Computed values

1. trinickel silicide (Ni₃Si) (space group Pm3̄m), interstitial Br (Brᵢ) diffusion, Br on the Si sublattice in equilibrium, displaced Si ejected, ambient 1 bar of Br₂, dilute-limit, compound formation neglected: r²SCAN+rVV10 + harmonic transition-state theory on rescaled r²SCAN geometries and vibrations (remark: not checked against measurements; the small cell strains the interstitial, raising its energy; the small cell strains the saddle, raising its energy; one saddle of the network is mostly a move of host atoms, with an assumed prefactor; reaching this path from the most stable site may cost more) log₁₀[Φ/(atoms m⁻¹ s⁻¹)] at 100 °C -97.4, log₁₀[Φ/(atoms m⁻¹ s⁻¹)] at 400 °C -46.2, log₁₀[Φ/(atoms m⁻¹ s⁻¹)] at 800 °C -22.4
2. niobium disilicide (NbSi₂) (space group P6₂22), interstitial P (Pᵢ) diffusion, phosphorus substitutes for and ejects a lattice silicon atom during migration, along [001], where diffusion is fastest, exposed to PH₃ and H₂ at 1 bar each, hypothetical dilute solid solution with no compound formed: r²SCAN+rVV10 + harmonic transition-state theory on rescaled r²SCAN geometries and vibrations (remark: not checked against measurements; one saddle of the network is mostly a move of host atoms, with an assumed prefactor) log₁₀[Φ/(atoms m⁻¹ s⁻¹)] at 100 °C -25.8, log₁₀[Φ/(atoms m⁻¹ s⁻¹)] at 400 °C -4.3, log₁₀[Φ/(atoms m⁻¹ s⁻¹)] at 800 °C 5.8
3. tantalum hemicarbide (Ta₂C) (space group P3̄m1), interstitial F (Fᵢ) diffusion, fastest diffusion direction, in the (001) plane, p(HF) = p(H₂) = 1 bar, assuming a dilute solution and no compound formation: r²SCAN+rVV10 + harmonic transition-state theory on rescaled r²SCAN geometries and vibrations (remark: not checked against measurements; one saddle of the network is mostly a move of host atoms, with an assumed prefactor) log₁₀[Φ/(atoms m⁻¹ s⁻¹)] at 100 °C -30.4, log₁₀[Φ/(atoms m⁻¹ s⁻¹)] at 400 °C -9.1, log₁₀[Φ/(atoms m⁻¹ s⁻¹)] at 800 °C 0.8
4. nickel monosilicide (NiSi) (space group Pnma), interstitial O (Oᵢ) diffusion, direction of maximum diffusivity [010], in O₂ at 1 bar, extrapolated from infinite dilution, compound phases not considered: PBEsol + harmonic transition-state theory on rescaled r²SCAN geometries and vibrations (remark: not checked against measurements) log₁₀[Φ/(atoms m⁻¹ s⁻¹)] at 100 °C 10.6, log₁₀[Φ/(atoms m⁻¹ s⁻¹)] at 400 °C 13.7, log₁₀[Φ/(atoms m⁻¹ s⁻¹)] at 800 °C 15.1
5. cobalt aluminide (CoAl) (space group Pm3̄m), interstitial P (Pᵢ) diffusion, in 1 bar PH₃ + 1 bar H₂, dilute limit assumed, compound phases excluded: PBEsol + harmonic transition-state theory on rescaled r²SCAN geometries and vibrations (remark: not checked against measurements; run without spin, though r2SCAN would give the crystal moments; the small cell strains the interstitial, raising its energy; the small cell strains the saddle, raising its energy) log₁₀[Φ/(atoms m⁻¹ s⁻¹)] at 100 °C -52.0, log₁₀[Φ/(atoms m⁻¹ s⁻¹)] at 400 °C -18.6, log₁₀[Φ/(atoms m⁻¹ s⁻¹)] at 800 °C -3.1
6. rhodium silicide (RhSi) (space group Pnma), interstitial He (Heᵢ) diffusion, fast direction [010], He kicking out Si, p_He = 1 bar, dilute-solution limit without compound formation: r²SCAN + harmonic transition-state theory (remark: not checked against measurements) log₁₀[Φ/(atoms m⁻¹ s⁻¹)] at 100 °C -48.1, log₁₀[Φ/(atoms m⁻¹ s⁻¹)] at 400 °C -19.5, log₁₀[Φ/(atoms m⁻¹ s⁻¹)] at 800 °C -6.2
7. pentatitanium trisilicide (Ti₅Si₃) (space group P6₃/mcm), interstitial S (Sᵢ) diffusion, along the [001] axis of most rapid transport, exposed to H₂S and H₂ at 1 bar each, treated as a dilute solid solution with no compound precipitation: r²SCAN + harmonic transition-state theory (remark: not checked against measurements; a lower path may have been missed; beyond the dilute limit, so only a formal value) log₁₀[Φ/(atoms m⁻¹ s⁻¹)] at 100 °C 13.0, log₁₀[Φ/(atoms m⁻¹ s⁻¹)] at 400 °C 15.6, log₁₀[Φ/(atoms m⁻¹ s⁻¹)] at 800 °C 17.0
8. hafnium monocarbide (HfC) (space group Fm3̄m), interstitial Cl (Clᵢ) diffusion, Cl_C at rest (C ejected), p(HCl) = p(H₂) = 1 bar, infinite dilution, compound formation suppressed: PBEsol + harmonic transition-state theory on rescaled r²SCAN geometries and vibrations (remark: not checked against measurements; a lower path may have been missed) log₁₀[Φ/(atoms m⁻¹ s⁻¹)] at 100 °C -122.8, log₁₀[Φ/(atoms m⁻¹ s⁻¹)] at 400 °C -60.5, log₁₀[Φ/(atoms m⁻¹ s⁻¹)] at 800 °C -31.5
9. cobalt (Co) (space group Fm3̄m), interstitial P (Pᵢ) diffusion, ferromagnetic state, P2 pressure of 1 bar, extrapolated from the dilute limit, ignoring compound formation: r²SCAN + harmonic transition-state theory on rescaled RPBE geometries and vibrations (remark: not checked against measurements; this functional tends to overestimate metals' moments) log₁₀[Φ/(atoms m⁻¹ s⁻¹)] at 100 °C -17.1, log₁₀[Φ/(atoms m⁻¹ s⁻¹)] at 400 °C -1.3, log₁₀[Φ/(atoms m⁻¹ s⁻¹)] at 800 °C 6.1
10. aluminum (Al) (space group Fm3̄m), interstitial I (Iᵢ) diffusion, I on the Al sublattice in equilibrium, displaced Al ejected, ambient 1 bar of I2, dilute-limit, compound formation neglected: PBEsol + harmonic transition-state theory on rescaled r²SCAN geometries and vibrations (remark: not checked against measurements; the small cell strains the interstitial, raising its energy; the small cell strains the saddle, raising its energy; one saddle of the network is mostly a move of host atoms, with an assumed prefactor; a lower path may have been missed; reaching this path from the most stable site may cost more) log₁₀[Φ/(atoms m⁻¹ s⁻¹)] at 100 °C -65.3, log₁₀[Φ/(atoms m⁻¹ s⁻¹)] at 400 °C -28.5, log₁₀[Φ/(atoms m⁻¹ s⁻¹)] at 800 °C -11.4
11. vanadium disilicide (VSi₂) (space group P6₂22), interstitial S (Sᵢ) diffusion, mechanism: S kicks out Si en route, direction: fastest within (001), gas: 1 bar S₂, dilute limit, no compound formed: PBEsol + harmonic transition-state theory on rescaled r²SCAN geometries and vibrations (remark: not checked against measurements; an unconverged hop may be higher; reaching this path from the most stable site may cost more) log₁₀[Φ/(atoms m⁻¹ s⁻¹)] at 100 °C -46.7, log₁₀[Φ/(atoms m⁻¹ s⁻¹)] at 400 °C -18.4, log₁₀[Φ/(atoms m⁻¹ s⁻¹)] at 800 °C -5.3
12. niobium metal (Nb) (space group Im3̄m), interstitial F (Fᵢ) diffusion, in 1 bar HF + 1 bar H₂, dilute limit assumed, compound phases excluded: r²SCAN+rVV10 + harmonic transition-state theory on rescaled r²SCAN geometries and vibrations (remark: not checked against measurements) log₁₀[Φ/(atoms m⁻¹ s⁻¹)] at 100 °C 4.6, log₁₀[Φ/(atoms m⁻¹ s⁻¹)] at 400 °C 10.4, log₁₀[Φ/(atoms m⁻¹ s⁻¹)] at 800 °C 13.2